DFT results

compound, system, theory, remark, electronic reaction energy [eV], reaction free energy with each gas at 1 bar (200 °C) [eV], reaction free energy with each gas at 1 bar (300 °C) [eV], reaction free energy with each gas at 1 bar (400 °C) [eV]
reaction Mo((CH3)3CN)2Cl2(g) + 2 AlH3(N(CH3)3)(g) → Mo(s) + 2 AlCl(g) + 3/2 CH3C(CH2)CH3(g) + 2 N(CH3)3(g) + 2 HCN(g) + 5 H2(g), -, RPBE//rev-vdW-DF2, "this method missed its lab check, putting depositions too far uphill", 5.34, -1.92, -3.24, -4.57
reaction Ru(cymene)(tmm)(g) + 28 H2O(g) → Ru(s) + 14 CO2(g) + 38 H2(g), "cymene: p-cymene, tmm: trimethylenemethane", RPBE//rev-vdW-DF2, "this method missed its lab check, putting depositions too far uphill", 11.88, -6.63, -9.09, -11.64